First-principles data

crystal & space group & case & theory & distance from the Ru atom to its nearest neighbour, Ga (charge +2) [Å] & distance from the Ru atom to its nearest neighbour, Ga (charge +1) [Å] & distance from the Ru atom to its nearest neighbour, Ga (charge 0) [Å] \\
\hline
ordered Ga₀.₈₇₅Al₀.₁₂₅As & F4̄3m, No. 216 & ruthenium in an interstitial position, an ordered alloy & r2SCAN & 2.56 & 2.55 & 2.53 \\